Simulation summary

formula & system & theory & remark & 0 K thermochemical limit for the reaction [eV] \\
\hline
appearance of Br⁺ from gaseous PtOBr under electron impact (co-products: PtO + 2 e⁻) & - & CCSD(T)//ωB97X-D3(BJ) & not checked against measurements; some of this molecule's thresholds have a large triples correction; a ground state's spin is unsure & 14.46 \\
the gas-phase dissociative electron attachment e⁻ + SiBr → Si + Br⁻ & - & r2SCAN-D4//ωB97X-D3(BJ) & not checked against measurements & 0.52 \\
gas-phase SiF2(NH2)⁺ production via e⁻ + SiF2(NH2)2 → SiF2(NH2)⁺ + NH2 + 2e⁻ & - & PBE0-D3(BJ)//ωB97X-D3(BJ) & not checked against measurements & 12.49 \\
gas-phase dissociative ionization e⁻ + MeNH2 → CH3⁺ + NH2 + 2 e⁻ & parent molecule: methylamine & PBE0-D3(BJ)//ωB97X-D3(BJ) & - & 13.49 \\
electron-impact ion-pair formation from gas-phase TaHF3 giving TaHF2⁺ and F⁻ & - & ωB97M-V//ωB97X-D3(BJ) & not checked against measurements & 10.81 \\
the gas-phase dissociative electron attachment e⁻ + Fe(CO)4(NH3) → Fe(CO)3(NH3)⁻ + CO & - & ωB97M-V//ωB97X-D3(BJ) & not checked against measurements; the double hybrid and the other functionals disagree; spin-contaminated & 0.49 \\
gas-phase dissociative electron attachment e⁻ + Y(tBu)Cl2 → YCl2 + tBu⁻ & - & r2SCAN-D4//ωB97X-D3(BJ) & not checked against measurements & 2.55 \\
the gas-phase ion-pair formation e⁻ + RuCp(allyl)(CO) → Ru(allyl)(CO)⁺ + Cp⁻ + e⁻ & - & ωB97M-V//ωB97X-D3(BJ) & not checked against measurements & 9.47 \\
the gas-phase dissociative ionization e⁻ + 1-C6H12 → CH3CH2CH2CHCHCH2⁺ + H + 2 e⁻ & parent molecule: 1-hexene & r2SCAN-D4//ωB97X-D3(BJ) & - & 10.63 \\
the gas-phase dissociative electron attachment e⁻ + tBu-amd → CH3CNC(CH3)3⁻ + NtBu & parent molecule: the neutral radical of the N,N'-di-tert-butylacetamidinato ligand & r2SCAN-D4//ωB97X-D3(BJ) & not checked against measurements & 2.53 \\
gas-phase ion-pair formation e⁻ + HfCl2(OiPr) → HfCl(OiPr)⁺ + Cl⁻ + e⁻ & - & r2SCAN-D4//ωB97X-D3(BJ) & not checked against measurements & 8.31 \\
gas-phase dissociative ionization e⁻ + Ir(acac)(C2H4) → Ir(C2H4)⁺ + acac + 2 e⁻ & acac: acetylacetonato & ωB97M-V//ωB97X-D3(BJ) & not checked against measurements & 11.11 \\
appearance of I⁺ from gaseous SeHI under electron impact (co-products: SeH + 2 e⁻) & - & PBE0-D3(BJ)//ωB97X-D3(BJ) & not checked against measurements & 12.15 \\
gas-phase ion-pair formation e⁻ + In(Me-amd) → In⁺ + Me-amd⁻ + e⁻ & Me-amd: N,N'-dimethylacetamidinato & B2GP-PLYP-D3(BJ)//ωB97X-D3(BJ) & not checked against measurements & 7.38 \\
the gas-phase dissociative ionization e⁻ + GeEtCl2 → GeEtCl + Cl⁺ + 2 e⁻ & - & ωB97M-V//ωB97X-D3(BJ) & not checked against measurements & 15.63 \\
gas-phase dissociative ionization e⁻ + SiMeCl → SiCl⁺ + CH3 + 2 e⁻ & - & PBE0-D3(BJ)//ωB97X-D3(BJ) & not checked against measurements & 10.49 \\